Simulation summary

Formula	Space group	System	Theory	e²qQ/h for ¹⁷O [MHz]	Integrated spin magnetization in the atom's Voronoi volume [electrons]
alpha-quartz silica	P3221	N–H defect pair (N_O–H_i), charge +1, spin 1/2, about C1 symmetry, nucleus: O with 2 Si at 1.61 to 1.62 Å, 3.26 Å from the atom with the most spin	r2SCAN on HSE06 geometries	-4.97	0.007